Computed values

## hydrogen-terminated germanium (110) with one Ge-H bond per top-layer atom, etch step (*Ge)(*GeH)2GeH + Br(g) → (*Ge)(*GeH)2Ge• + HBr(g) (Br• taking H), periodic slab with a lateral area of 1.36 nm²
r²SCAN+rVV10 results
remark: other bonds change too; the etchant has already bound at the start; the saddle may be that of another motion
Br-H distance at the transition state (a bond that the reaction forms): 2.61 Å
scissile Ge–H bond length in the transition structure: 1.55 Å